* NiScP (Pnma), (100) face, 9.4 Å film: DFT (LDA) work function 4.4 eV
* Sn$_4$AuPd$_2$ (R-3m), (0001) face, 9.2 Å film: WC work function 4.1 eV
* Al$_2$GaFe$_3$ (P4/mmm), (110) face, 8.1 Å film: HISS (remark: doubtful) work function 4.4 eV
* LaSc2Ga2 (I4/mmm), (100) surface, 6.6 Å film: DFT-HSE06 work function 3.2 eV